| formula | space group | case | theory | remark | result |
|---|---|---|---|---|---|
| hexagonal Ru | P6_3/mmc | under uniaxial tension along [10-10], all other stress components relaxed | r2SCAN | - | true tensile stress (at 15% tensile strain) 40.5 GPa; true tensile stress (at 17.5% tensile strain) 40.3 GPa; true tensile stress (at 20% tensile strain) 38.8 GPa |
| Mo | Im-3m | under a constant hydrostatic pressure of 4 GPa, in tension along [111], other stresses relaxed, stress and strain counted from the hydrostatic state | r2SCAN | - | true tensile stress (at 15% tensile strain) 26.3 GPa; true tensile stress (at 17.5% tensile strain) 29.3 GPa; true tensile stress (at 20% tensile strain) 31.7 GPa; true tensile stress (at 22.5% tensile strain) 33.5 GPa; true tensile stress (at 25% tensile strain) 33.9 GPa; true tensile stress (at 27.5% tensile strain) 33.0 GPa |
| AlN | P63mc | ordered alloy with S on 1 of 8 N sites, wurtzite structure, neutral Al8N7S cell of symmetry P3m1, in tension along [0001], other stresses relaxed | RPBE | - | true tensile stress (at 1% tensile strain) 2.74 GPa; true tensile stress (at 2.5% tensile strain) 6.88 GPa; true tensile stress (at 5% tensile strain) 13.5 GPa; true tensile stress (at 7.5% tensile strain) 19.4 GPa; true tensile stress (at 10% tensile strain) 23.8 GPa; true tensile stress (at 11.2% tensile strain) 24.9 GPa |
| GaN | P63mc | ordered alloy with Al on 1 of 2 Ga sites, wurtzite structure, neutral GaAlN2 cell of symmetry P3m1, Al fills whole (0001) planes, in tension along [0001], other stresses relaxed | r2SCAN | - | true tensile stress (at 15% tensile strain) 38.1 GPa; true tensile stress (at 16.2% tensile strain) 37.4 GPa; true tensile stress (at 17.5% tensile strain) 34.5 GPa |
| Si | Fd-3m | ordered substitutional alloy with Zn occupying 1/16 of the Si sites, cell formula Si15Zn, SG F-43m, charge 0, tensile axis [111], other σij = 0 | r2SCAN | - | true tensile stress (at 15% tensile strain) 18.2 GPa; true tensile stress (at 17.5% tensile strain) 19.6 GPa; true tensile stress (at 20% tensile strain) 19.7 GPa; true tensile stress (at 22.5% tensile strain) 19.1 GPa |
| cubic Ge | Fd-3m | constant hydrostatic P = 8 GPa, tension ∥ [111], other σij relaxed, σ and ε referenced to the state under P alone | r2SCAN | - | true tensile stress (at 15% tensile strain) 20.2 GPa; true tensile stress (at 17.5% tensile strain) 21.1 GPa; true tensile stress (at 20% tensile strain) 21.5 GPa; true tensile stress (at 22.5% tensile strain) 21.3 GPa; true tensile stress (at 25% tensile strain) 20.8 GPa |
| GaAs | F-43m | ordered substitutional alloy with Zn occupying 1/8 of the Ga sites, cell formula Ga7ZnAs8, SG F-43m, charge 0, tensile axis [111], other σij = 0 | PBEsol | - | true tensile stress (at 15% tensile strain) 12.7 GPa; true tensile stress (at 17.5% tensile strain) 13.1 GPa; true tensile stress (at 18.8% tensile strain) 13.0 GPa; true tensile stress (at 20% tensile strain) 10.4 GPa |
| C | Fd-3m | ordered substitutional alloy with Sn occupying 1/16 of the C sites, cell formula C15Sn, SG F-43m, charge 0, tensile axis [111], other σij = 0 | PBEsol | - | true tensile stress (at 1% tensile strain) 5.65 GPa; true tensile stress (at 2.5% tensile strain) 12.5 GPa; true tensile stress (at 3.8% tensile strain) 16.3 GPa; true tensile stress (at 4.4% tensile strain) 17.6 GPa; true tensile stress (at 5% tensile strain) 18.3 GPa; true tensile stress (at 5.5% tensile strain) 18.5 GPa |
| cubic Cu | Fm-3m | constant hydrostatic P = 8 GPa, tension ∥ [100], other σij relaxed, σ and ε referenced to the state under P alone | RPBE | - | true tensile stress (at 1% tensile strain) 0.85 GPa; true tensile stress (at 2.5% tensile strain) 2.25 GPa; true tensile stress (at 5% tensile strain) 4.88 GPa; true tensile stress (at 7.5% tensile strain) 7.67 GPa |
| SiO2 | P3121 | α-quartz structure, in tension along [2-1-10], other stresses relaxed | r2SCAN | - | true tensile stress (at 1% tensile strain) 0.77 GPa; true tensile stress (at 2.5% tensile strain) 1.96 GPa; true tensile stress (at 5% tensile strain) 4.22 GPa; true tensile stress (at 7.5% tensile strain) 7.12 GPa; true tensile stress (at 10% tensile strain) 10.6 GPa; true tensile stress (at 12.5% tensile strain) 14.3 GPa |
| cubic NiAl | Pm-3m | under uniaxial tension along [110], all other stress components relaxed | RPBE | - | true tensile stress (at 1% tensile strain) 1.81 GPa; true tensile stress (at 2.5% tensile strain) 4.55 GPa; true tensile stress (at 5% tensile strain) 8.90 GPa; true tensile stress (at 7.5% tensile strain) 12.7 GPa |
| hexagonal TaN | P-6m2 | WC-type, [0001] tension under a constant hydrostatic pressure of 8 GPa, other stress components relaxed, stress and strain relative to the hydrostatic state | RPBE | - | true tensile stress (at 15% tensile strain) 83.4 GPa |
| cubic InP | F-43m | under uniaxial tension along [110], all other stress components relaxed | RPBE | - | true tensile stress (at 1% tensile strain) 0.79 GPa; true tensile stress (at 2.5% tensile strain) 1.91 GPa; true tensile stress (at 5% tensile strain) 3.63 GPa; true tensile stress (at 7.5% tensile strain) 5.11 GPa; true tensile stress (at 10% tensile strain) 6.38 GPa; true tensile stress (at 12.5% tensile strain) 7.43 GPa |
| cubic Al | Fm-3m | constant hydrostatic P = 4 GPa, tension ∥ [100], other σij relaxed, σ and ε referenced to the state under P alone | RPBE | past the first instability in r2SCAN | true tensile stress (at 35% tensile strain) 15.7 GPa; true tensile stress (at 37.5% tensile strain) 15.8 GPa; true tensile stress (at 40% tensile strain) 15.8 GPa; true tensile stress (at 42.5% tensile strain) 15.7 GPa; true tensile stress (at 45% tensile strain) 15.5 GPa |
| cubic RuAl | Pm-3m | constant hydrostatic P = 8 GPa, tension ∥ [100], other σij relaxed, σ and ε referenced to the state under P alone | r2SCAN | - | true tensile stress (at 1% tensile strain) 2.62 GPa; true tensile stress (at 2.5% tensile strain) 6.32 GPa; true tensile stress (at 5% tensile strain) 12.0 GPa; true tensile stress (at 7.5% tensile strain) 17.0 GPa; true tensile stress (at 10% tensile strain) 21.4 GPa; true tensile stress (at 12.5% tensile strain) 25.3 GPa |
| cubic Ir | Fm-3m | constant hydrostatic P = 4 GPa, tension ∥ [100], other σij relaxed, σ and ε referenced to the state under P alone | RPBE | past the first instability in r2SCAN | true tensile stress (at 27.5% tensile strain) 48.0 GPa; true tensile stress (at 30% tensile strain) 47.4 GPa; true tensile stress (at 32.5% tensile strain) 46.3 GPa |